Calculated properties

a free-standing (10-11) film of 6 cation layers cut from hexagonal (P-3m1) La2O3, indexed on a 3.9 × 3.9 × 6.1 Å cell, 2×1 cell, with 3 H2O taken up on each face per 55 Å² cell / r²SCAN+rVV10 (remark: not checked against measurements) / surface stress component parallel to the 7.86 Å lattice vector (positive = tensile): 0.80 N/m / surface stress τ transverse to the 7.86 Å unit-cell edge (τ > 0 tensile): -0.13 N/m / abs. shear surface stress (along the 7.86 Å cell axis): 0.04 N/m